Task: estimate the vdW-DF-cx result for CuAlSTe in Cc.
Answer: electron effective mass 0.16 m0

Q: What does WC give for BaCaZnNSb in P2₁/m?
A: The electron effective mass is 0.69 m0.

Task: estimate the DFT (r2SCAN) result for SrAsH in P2₁/m.
Answer: electron effective mass 0.42 m0

Task: estimate the DFT (LDA) result for Cs₂BaSrTe₂F₂ in P4mm.
Answer: electron effective mass 1.15 m0

Task: estimate the TM result for Ag₂CdSiS₃Te in Cm.
Answer: electron effective mass 0.17 m0

Task: estimate the DFT-PBEsol result for MgZnGa₄Se₆Te₂ in C2.
Answer: electron effective mass 0.14 m0

Task: estimate the DFT (r2SCAN) result for Cs₂AgRhF₆ in Fm-3m.
Answer: electron effective mass 0.97 m0

Task: estimate the PBEsol+U result for CaZnAs in C2/m.
Answer: electron effective mass 0.38 m0

Q: What does r2SCAN+D3(BJ) give for a free-standing 2D crystal of InGa₃TeSe₃ in Cm (1-layer-thick film)?
A: The electron effective mass is 0.17 m0.

Task: estimate the optB86b-vdW result for IrSnSe in P2₁/c.
Answer: electron effective mass 2.33 m0

Task: estimate the DFT (r2SCAN) result for Nb₂CoIrPb₂ in P-4m2.
Answer: electron effective mass 1.39 m0

Q: What does hybrid DFT (HSE06) give for a free-standing 2D crystal of germanium(II) oxide in Pca2₁ (1-layer-thick film)?
A: The electron effective mass is 0.90 m0.